DFT results

According to r2SCAN, a W<sub>2</sub>TaSi<sub>6</sub>(111) slab (space group C222) has a specific surface energy of 2.10 J/m2.

According to HSE06, PbSc2Se4 (space group P2/m) has a volume per atom of 26.8 Å3/atom.

According to r2SCAN+rVV10, the (001) surface of LaI2 (space group I4/mmm) has an electron work function of 3.84 eV.

At the phonons alone in r2SCAN, at 300 K level, Os<sub>4</sub>ReTi<sub>5</sub> (space group R-3m) shows an electron λ<sub>mfp</sub> (300 K, r2SCAN) of 34.4 nm.